Simulation summary

compound	symmetry	case	theory	remark	mean electron mass [m_e]
Cd6SeTe5	P3m1, no. 156	-	PBEsol	-	0.05
2H-WSe2	-	-	PBE+D3(BJ)	-	0.44
SnS2	-	ultrathin sheet	PBEsol	-	0.37
TiSiC2	P63mc, no. 186	-3% biaxial strain parallel to (0001)	PBEsol	-	0.32
TiHf2SiO8	I-4m2, no. 119	-	mBJ	-	2.20
ordered AlAs0.5Sb0.5	P3m1, no. 156	-	MS2	-	0.15
PbGeO2	Cm	at 2 GPa	rev-vdW-DF2	-	0.44
Al3PAs2	P3m1, no. 156	-	revTPSS	-	0.32
GeBi3SbTe7	P3m1, no. 156	at p = 1 GPa	LDA (VWN)	doubtful: the gap is so narrow that the bands may be inverted	0.10
AlGaIn2O6	Cm, no. 8	-	optB88-vdW	doubtful: the differences between the cells may be largely numerical noise or rounding	0.25
ZnSn7O8	Cm, no. 8	uniaxially strained by -2% along [100]	rev-vdW-DF2	-	0.46
Zr2HfSiO8	I-4, no. 82	at p = 20 GPa	PBE	-	1.34